First-principles data

Compound  Case  Theory  Remark  Result
gas-phase ligand metathesis Sn(N(CH3)2)4 + BH3 → SnH(N(CH3)2)3 + BH2N(CH3)2  -  ωB97M-V//ωB97X-D3(BJ)  not checked against measurements  enthalpy of reaction at 298 K -164.7 kJ/mol; Gibbs free energy change for the reaction at 100 °C and 1 bar -176.1 kJ/mol; Gibbs free energy change for the reaction at 200 °C and 1 bar -179.8 kJ/mol; Gibbs free energy change for the reaction at 300 °C and 1 bar -183.5 kJ/mol; Gibbs free energy change for the reaction at 400 °C and 1 bar -187.3 kJ/mol
the gas-phase ligand exchange RuOF4 + SiH(CH3)3 → RuH(O)F3 + SiF(CH3)3  -  r2SCAN-D4//ωB97X-D3(BJ)  not checked against measurements; a species has a lower, rearranged form  enthalpy of reaction at 298 K -167.6 kJ/mol
protonolysis reaction Ta(CH3)3Cl2 + CH3C(O)OH → Ta(CH3C(O)O)(CH3)3Cl + HCl in the gas phase  -  r2SCAN-D4//ωB97X-D3(BJ)  the same calculation in ωB97M-V missed its lab check on transition metals' reaction enthalpies  enthalpy of reaction at 298 K 6.0 kJ/mol
gas-phase OA reaction Rh(hfac)(CO)2 + Si2H6 ⟶ Rh(SiH3)2(hfac)(CO)2  hfac: hexafluoroacetylacetonate  ωB97M-V//ωB97X-D3(BJ)  this method missed its lab check on transition metals' reaction enthalpies  enthalpy of reaction at 298 K -52.9 kJ/mol; Gibbs free energy change for the reaction at 100 °C and 1 bar 9.5 kJ/mol; Gibbs free energy change for the reaction at 200 °C and 1 bar 27.1 kJ/mol; Gibbs free energy change for the reaction at 300 °C and 1 bar 44.6 kJ/mol; Gibbs free energy change for the reaction at 400 °C and 1 bar 62.0 kJ/mol
gas-phase abstraction Rh(EtCp)(chd) + H → Rh(cyclo[CH2CHCHCHCHCH])(EtCp) + H2  chd: 1,3-cyclohexadiene  PW6B95-D3(BJ)//ωB97X-D3(BJ)  the same calculation in ωB97M-V missed its lab check on transition metals' reaction enthalpies  enthalpy of reaction at 298 K -99.2 kJ/mol
gas-phase oxidative addition Rh(acac)(cod) + N2H4 → Rh(acac)(NH2)2(cod)  acac: acetylacetonate, cod: 1,5-cyclooctadiene  ωB97M-V//ωB97X-D3(BJ)  this method missed its lab check on transition metals' reaction enthalpies  enthalpy of reaction at 298 K 19.1 kJ/mol; Gibbs free energy change for the reaction at 100 °C and 1 bar 82.4 kJ/mol; Gibbs free energy change for the reaction at 200 °C and 1 bar 99.0 kJ/mol; Gibbs free energy change for the reaction at 300 °C and 1 bar 115.2 kJ/mol; Gibbs free energy change for the reaction at 400 °C and 1 bar 131.0 kJ/mol
gas-phase formation of Hf(CH3O)(OH)3 and CH3OH from Hf(CH3O)2(OH)2 and H2O by protonolysis  -  r2SCAN-D4//ωB97X-D3(BJ)  the same calculation in ωB97M-V missed its lab check on transition metals' reaction enthalpies  enthalpy of reaction at 298 K 9.3 kJ/mol
the gas-phase abstraction Ru(CH3)Cp(CO)2 + NH2 → Ru(CH2)Cp(CO)2 + NH3  -  r2SCAN-D4//ωB97X-D3(BJ)  the same calculation in ωB97M-V missed its lab check on transition metals' reaction enthalpies  enthalpy of reaction at 298 K -33.1 kJ/mol
gas-phase protolysis Mo((CH3)3CN)2Cl2 + HCOOH → Mo((CH3)3CN)2(HCOO)Cl + HCl  -  ωB97M-V//ωB97X-D3(BJ)  this method missed its lab check on transition metals' reaction enthalpies  enthalpy of reaction at 298 K 17.5 kJ/mol; Gibbs free energy change for the reaction at 100 °C and 1 bar 27.1 kJ/mol; Gibbs free energy change for the reaction at 200 °C and 1 bar 29.8 kJ/mol; Gibbs free energy change for the reaction at 300 °C and 1 bar 32.3 kJ/mol; Gibbs free energy change for the reaction at 400 °C and 1 bar 34.8 kJ/mol
gas-phase reaction Rh(hfac)(CO)2 + HI → RhI(CO)2 + Hhfac  Hhfac: hexafluoroacetylacetone (enol), hfac: hexafluoroacetylacetonate  ωB97M-V//ωB97X-D3(BJ)  this method missed its lab check on transition metals' reaction enthalpies  enthalpy of reaction at 298 K 57.8 kJ/mol; Gibbs free energy change for the reaction at 100 °C and 1 bar 36.7 kJ/mol; Gibbs free energy change for the reaction at 200 °C and 1 bar 30.8 kJ/mol; Gibbs free energy change for the reaction at 300 °C and 1 bar 25.1 kJ/mol; Gibbs free energy change for the reaction at 400 °C and 1 bar 19.4 kJ/mol
gas-phase abstraction Si(CH3)3(N(CH3)2) + F → Si(CH3)3(N(CH2)(CH3)) + HF  -  CCSD(T)//ωB97X-D3(BJ)  -  enthalpy of reaction at 298 K -186.3 kJ/mol
gas-phase formation of BBrI2 and HBr from BBr2I and HI by protonolysis  -  PW6B95-D3(BJ)//ωB97X-D3(BJ)  -  enthalpy of reaction at 298 K 14.0 kJ/mol